Simulation summary

SiH3(NEt2) adsorbed on bare NiSi(010), in the setting Pnma, whose b is the shortest axis, coverage 0.89 per nm², intact; rev-vdW-DF2 (remark: may include a relaxation of the slab itself; the thin slab distorts; the surface is metastable, as it has a lower form); shortest Si(adsorbate)-Ni(surface) bond length 2.23 Å